compound, space group, theory, result, expt.
Ga2AlN3, Cmc21, r²SCANh, optical permittivity ε_opt 4.76; minimum optical phonon frequency at q = 0 162 1/cm; highest Γ-point phonon frequency including LO–TO splitting 835 1/cm, -
BiScS3, Pnma, r2SCAN meta-GGA, optical permittivity ε_opt 8.11; minimum optical phonon frequency at q = 0 30 1/cm; highest Γ-point phonon frequency including LO–TO splitting 364 1/cm; mean wavenumber of the polar vibrational modes 77 1/cm, -
CuGePS, Pca21, r²SCANh, optical permittivity ε_opt 10.02; minimum optical phonon frequency at q = 0 69 1/cm; highest Γ-point phonon frequency including LO–TO splitting 411 1/cm, -
MnPdO4, P21/c, "PBEsol+U, on the structure from r²SCAN", optical permittivity ε_opt 21.56, -
CdZn3S4, Pmn21, r²SCANh, optical permittivity ε_opt 5.16; minimum optical phonon frequency at q = 0 56 1/cm; highest Γ-point phonon frequency including LO–TO splitting 345 1/cm, -
Ba3Lu4O9, R32, r²SCAN0, optical permittivity ε_opt 3.62; minimum optical phonon frequency at q = 0 21 1/cm; highest Γ-point phonon frequency including LO–TO splitting 709 1/cm, -
Al2Si2O7, C2/m, HSE06 hybrid DFT, optical permittivity ε_opt 2.85; minimum optical phonon frequency at q = 0 41 1/cm; highest Γ-point phonon frequency including LO–TO splitting 1352 1/cm, -
Na7BiO6, R3, r²SCANh, optical permittivity ε_opt 3.04; minimum optical phonon frequency at q = 0 83 1/cm; highest Γ-point phonon frequency including LO–TO splitting 574 1/cm, -
CaV2O6, C2/m, r²SCANh, optical permittivity ε_opt 3.54; minimum optical phonon frequency at q = 0 117 1/cm; highest Γ-point phonon frequency including LO–TO splitting 1079 1/cm, -
ZnGa4As4S, R3m, r2SCAN meta-GGA, optical permittivity ε_opt 10.08; minimum optical phonon frequency at q = 0 45 1/cm; highest Γ-point phonon frequency including LO–TO splitting 360 1/cm; inverse effective dielectric constant (1/ε∞ − 1/ε_0) 0.0200, -
K4GeSe4, Pnma, r2SCAN meta-GGA, optical permittivity ε_opt 3.76, -
MgAl6O10, Cm, r²SCAN0, optical permittivity ε_opt 2.82; minimum optical phonon frequency at q = 0 71 1/cm; highest Γ-point phonon frequency including LO–TO splitting 954 1/cm, -
Ba5O(AsO4)3, P63/m, "HSE06, on the structure from r²SCAN", optical permittivity ε_opt 2.86, -
Cr3MoO6, R3, "HSE06, on the structure from r²SCAN+U", optical permittivity ε_opt 5.82, -
Sc3O4Cl, Cmcm, r2SCAN meta-GGA, optical permittivity ε_opt 4.09; minimum optical phonon frequency at q = 0 28 1/cm; highest Γ-point phonon frequency including LO–TO splitting 733 1/cm, -
tetragonal CsN3, -, r²SCANh, optical permittivity ε_opt 2.51; minimum optical phonon frequency at q = 0 46 1/cm; highest Γ-point phonon frequency including LO–TO splitting 2174 1/cm, -
beta-Ga2O3, C2/m, r²SCAN0, optical permittivity ε_opt 3.42; minimum optical phonon frequency at q = 0 116 1/cm; highest Γ-point phonon frequency including LO–TO splitting 828 1/cm, electronic permittivity 3.6 (β)
MgCd3Te4, Amm2, r²SCANh, optical permittivity ε_opt 6.39; minimum optical phonon frequency at q = 0 30 1/cm; highest Γ-point phonon frequency including LO–TO splitting 262 1/cm, -
Magnéli phase V6O11, -, "HSE06, on the structure from r²SCAN+U", optical permittivity ε_opt 6.82, -
V2Si2O7, P-1, "HSE06, on the structure from r²SCAN+U", optical permittivity ε_opt 3.54, -
Bi2Mo2O9, Pbcn, r²SCANh, optical permittivity ε_opt 5.34; minimum optical phonon frequency at q = 0 30 1/cm; highest Γ-point phonon frequency including LO–TO splitting 1013 1/cm, -
Li4Mn2Ti3V3O16, P1, "HSE06, on the structure from r²SCAN+U", optical permittivity ε_opt 4.55, -
LiHgPO4, P-421m, r²SCANh, optical permittivity ε_opt 3.15; minimum optical phonon frequency at q = 0 53 1/cm; highest Γ-point phonon frequency including LO–TO splitting 1129 1/cm, -
Zn4O(AsO4)2, P21/c, r²SCANh, optical permittivity ε_opt 3.35; minimum optical phonon frequency at q = 0 65 1/cm; highest Γ-point phonon frequency including LO–TO splitting 930 1/cm, -